Simulation summary

At the HSE06 on r²SCAN geometries level, a Ga atom (bonded to 4 O; to 5 O without the defect; 2.30 Å from the defect) at an O vacancy (charge +2; the missing O was bonded to 3 Ga; nearest metals Ga at 2.1 Å, Ga at 2.1 Å, Ga at 2.3 Å, Ga at 2.7 Å and Ga at 3.1 Å) in Ga<sub>2</sub>O<sub>3</sub> with an amorphous structure (remark: such values missed their lab check; a learned potential made the glass) shows a C_Q (e²qQ/h) of ⁷¹Ga of 16.0 MHz. At the LAK on r²SCAN geometries level, a Ga atom (with a share of the trapped electrons; neighbours O at 1.84, 1.97 and 1.98 Å; nearest metal In at 2.93 Å; 1.61 Å from the defect) at an O vacancy (charge 0; the missing O was bonded to 1 In, 1 Ga and 1 Zn; nearest metals Ga at 1.6 Å, In at 2.4 Å, Zn at 2.5 Å, Zn at 2.8 Å and In at 3.0 Å) in amorphous InGaZnO<sub>4</sub> cooled from the melt at 270 K/ps (remark: such values missed their lab check; a learned potential made the glass; it may ionize in a larger cell) shows a C_Q (e²qQ/h) of ⁷¹Ga of -18.7 MHz and an electric field gradient asymmetry parameter of 0.50. At the LAK on r²SCAN geometries level, a Ga atom (bonded to 4 O; 3.26 Å from the defect) at an O vacancy holding two H (charge +2; as one H on metal and a hydroxyl; the missing O was bonded to 1 In, 1 Ga and 2 Zn; nearest metals Ga at 1.8 Å, Zn at 2.1 Å, In at 2.5 Å, Zn at 2.9 Å and Zn at 3.5 Å) in amorphous mixed oxide of indium, gallium and zinc in the atomic proportions 4:2:3 (remark: such values missed their lab check; a learned potential made the glass) shows a C_Q (e²qQ/h) of ⁷¹Ga of 12.9 MHz. According to r2SCAN meta-GGA, a Ga atom (bonded to 4 O; 3.98 Å from the defect) at interstitial H (charge +1; as a hydroxyl; nearest metals Ga at 2.3 Å, Zn at 2.4 Å, Zn at 2.7 Å, Zn at 2.7 Å and Ga at 3.2 Å) in amorphous mixed oxide of indium, gallium and zinc in the atomic proportions 1:3:2 (remark: such values missed their lab check; a learned potential made the glass) has a C_Q (e²qQ/h) of ⁷¹Ga of 30.9 MHz and an electric field gradient asymmetry parameter of 0.56. At the r²SCAN with semicore states level, a Ga atom (bonded to 5 O at 1.89 to 1.99 Å) in amorphous In-Ga-O with In:Ga = 1:2 (sample 1, generated by quenching, no defect introduced) (remark: such values missed their lab check; a learned potential made the glass) shows a C_Q (e²qQ/h) of ⁷¹Ga of 21.3 MHz. According to r2SCAN meta-GGA, a Ga atom (bonded to 4 O; 3.71 Å from the defect) at interstitial H (charge -1; as a hydroxyl; nearest metals Ga at 2.4 Å, In at 2.5 Å, Ga at 2.8 Å, Ga at 2.9 Å and In at 3.0 Å) in amorphous In-Ga-Zn oxide (In:Ga:Zn = 1:2:1) (remark: such values missed their lab check; a learned potential made the glass; it may ionize in a larger cell; metals trap two of the electrons, and in HSE06 such forms are almost never as stable as charge +1; includes a lasting rearrangement of the glass) has a C_Q (e²qQ/h) of ⁷¹Ga of 18.3 MHz and an electric field gradient asymmetry parameter of 0.80. At the HSE06 on r²SCAN geometries level, a Ga atom (bonded to 4 O at 1.80 to 1.89 Å) (the higher in coupling of 2 such) in amorphous mixed oxide of indium, gallium and zinc in the atomic proportions 2:3:1 (sample 1, generated by quenching, no defect introduced) (remark: such values missed their lab check; a learned potential made the glass; the sign means little, as η is near 1) shows a C_Q (e²qQ/h) of ⁷¹Ga of 16.9 MHz. At the r²SCAN with semicore states level, a Ga atom (bonded to 5 O at 1.88 to 2.31 Å) in amorphous mixed oxide of indium, gallium and zinc in the atomic proportions 2:2:1 (sample 6, generated by quenching, no defect introduced) (remark: such values missed their lab check; a learned potential made the glass) shows a C_Q (e²qQ/h) of ⁷¹Ga of -11.2 MHz.